[r²SCAN] Y8Si11 in Imm2, (013) surface, ending in Y over Si and Si: work function = 3.53 eV
[HSE] CaSrSeS in R3m, rhombohedral, (10-17) surface, terminated by a half-occupied layer of Se, with Ca beneath, from the bulk band edges: electron affinity = 2.49 eV